HSE06 on r2SCAN geometries (VASP) gives Ge on As's site at the coherent twin boundary on (111) in gallium monoarsenide (GaAs) (space group F4̄3m) (a rotation twin, charge -1, relative to its site in the bulk on the polar fault's lower-energy side) (remark: not checked against measurements; uncertain by about 0.005 eV from the potential step across the fault) a segregation energy in a hexagonally stacked layer 1.2 Å from the fault centre towards the cation face of 0.012 eV, a site energy at 2.1 Å from the fault center toward the anion face (cubic stacking) of 0.006 eV and a segregation energy in a cubic-stacked layer 4.5 Å from the fault centre towards the cation face of 0.001 eV.

PBEsol on rescaled r2SCAN geometries (VASP) gives Al on C's site at the double Shockley stacking fault (6,2) on (0001) in carborundum (SiC) (space group P6₃mc) (4H polytype, Zhdanov numbers counted towards the Si face, charge -1, relative to its cubic site in the bulk on the polar fault's lower-energy side) (remark: not checked against measurements; uncertain by about 0.01 eV from the potential step across the fault) a segregation energy in a cubic-stacked layer 0.9 Å from the fault centre towards the cation face of 0.063 eV, a site energy at 1.6 Å from the fault center toward the anion face (cubic stacking) of 0.129 eV and a segregation energy in a cubic-stacked layer 3.5 Å from the fault centre towards the cation face of 0.025 eV.

HSE06 on r2SCAN geometries (VASP) gives B on Ge's site at the extrinsic stacking fault on (111) in germanium (Ge) (space group Fd3̄m) (charge 0, with its carrier, as in a heavily doped crystal, relative to its site in the bulk) (remark: not checked against measurements; the cell has little or no gap) an E_seg (cubic stacking, 1.2 Å from the fault midplane) of -0.006 eV and a segregation energy in a hexagonally stacked layer 2.0 Å from the fault centre of 0.037 eV.

r2SCAN (VASP) gives interstitial Ni at the intrinsic stacking fault on (111) in elemental silicon (Si) (space group Fd3̄m) (charge 0, relative to its lowest site in the bulk) (remark: not checked against measurements) a relative energy of the site adjacent to 6 silicon atoms at a distance of 0.0 Å from the middle of the fault of -0.242 eV, a relative energy of the site adjacent to 2 silicon atoms at a distance of 1.6 Å from the middle of the fault of -0.328 eV and a relative energy of the site adjacent to 6 silicon atoms at a distance of 3.0 Å from the middle of the fault of -0.107 eV.